First-principles data

[rVV10] Cl3F in Cmc21, at 2 GPa (remark: without LO-TO splitting): highest optical phonon frequency at Γ = 470 cm-1
[revM06] hexagonal InN, strained +1.8% in shear between [1-100] and [11-20]: calculated smallest valence-to-conduction band gap at the same k-point = 2.215 eV [measured: unstrained InN (P63mc): band gap 0.7 eV (300 K, direct)]